First-principles data

Formula & Case & Method & Remark & Result \\
\hline
clean Pt(111) single-crystal surface & ordered monolayer of the carboxylic acid C7HF5O2 (R-COOH → RCOO* + ½ H2, R = pentafluorophenyl), surface density 4.28 molecules per nm², 2 in each cell & r2SCAN+rVV10 on rev-vdW-DF2 geometries & this kind of calculation missed its lab check; such changes were mostly too negative & overlayer-induced change in work function ΔW -0.39 eV \\
bare rutile TiO2(110) & ordered monolayer of the carboxylic acid C9H18O2 (R-COOH → RCOO* + H*, R = octyl, H* on a surface anion), 5.23 molecules per nm², 2 per cell & BEEF-vdW on rev-vdW-DF2 geometries & this kind of calculation missed its lab check; sensitive to the slab's thickness; such changes were mostly too negative; not every molecule is bonded to the surface; protons moved, so the layer isn't quite the equation's product & vacuum level shift ΔE$_{vac}$ on coating, excluding band bending -1.92 eV \\
clean RuAl(110) & ordered monolayer of the phosphonic acid C12H27O3P (R-PO(OH)2 → RPO3H* + ½ H2, R = dodecyl), surface density 3.99 molecules per nm², 1 in each cell & BEEF-vdW on rev-vdW-DF2 geometries & this kind of calculation missed its lab check; r2SCAN+rVV10's magnetism here may be an artefact; such changes were mostly too negative & overlayer-induced change in work function ΔW -1.71 eV \\
clean Ir(111) single-crystal surface & ordered monolayer of the carboxylic acid C7H5F9O2 (R-COOH → RCOO* + ½ H2, R = 1H,1H,2H,2H-perfluorohexyl), surface density 2.62 molecules per nm², 1 in each cell & BEEF-vdW on rev-vdW-DF2 geometries & this kind of calculation missed its lab check; such changes were mostly too negative & overlayer-induced change in work function ΔW -1.09 eV \\
clean Au(111) single-crystal surface & ordered monolayer of the alcohol C4H10O (R-OH → RO* + ½ H2, R = butyl), surface density 4.58 molecules per nm², 1 in each cell & rev-vdW-DF2 & this kind of calculation missed its lab check; such changes were mostly too negative; without the herringbone reconstruction & overlayer-induced change in work function ΔW -0.92 eV \\
bare tetragonal SrTiO3(001), TiO2-ended & ordered monolayer of the phosphonic acid C10H6F17O3P (R-PO(OH)2 → RPO3H* + H*, R = 1H,1H,2H,2H-perfluorodecyl, H* on a surface anion), surface density 3.3 molecules per nm², 1 in each cell & optB88-vdW on rev-vdW-DF2 geometries & this kind of calculation missed its lab check; such changes were mostly too negative & vacuum level shift ΔE$_{vac}$ on coating, excluding band bending 0.98 eV \\
hydroxylated α-quartz SiO$_{2}$(0001) (9.7 geminal silanols/nm²) & ordered monolayer of the silanetriol C7H10O3Si (O-H* + R-Si(OH)3 → O-Si(OH)2R* + H2O, R = benzyl), surface density 4.87 molecules per nm², 2 in each cell & r2SCAN+rVV10 on rev-vdW-DF2 geometries & this kind of calculation missed its lab check; such changes were mostly too negative; the silanes aren't cross-linked; includes a rearrangement of the surface & vacuum level shift ΔE$_{vac}$ on coating, excluding band bending -0.36 eV \\
clean MgO(100) & ordered monolayer of the amine C10H6F17N (R-NH2 → RNH2*, R = 1H,1H,2H,2H-perfluorodecyl), surface density 3.79 molecules per nm², 2 in each cell & rev-vdW-DF2 & this kind of calculation missed its lab check; such changes were mostly too negative & vacuum level shift ΔE$_{vac}$ on coating, excluding band bending -0.40 eV \\